Calculated properties

[r2SCAN with spin–orbit coupling] Ca5Te4Se in Immm, holes: Seebeck coefficient S at T = 300 K and doping concentration 1e+18 cm⁻³ = 398 μV K⁻¹, Seebeck coefficient S at T = 300 K and doping concentration 1e+19 cm⁻³ = 216 μV K⁻¹, Seebeck coefficient S at T = 300 K and doping concentration 1e+20 cm⁻³ = 95 μV K⁻¹, Seebeck coefficient S at T = 300 K and doping concentration 1e+21 cm⁻³ = 22 μV K⁻¹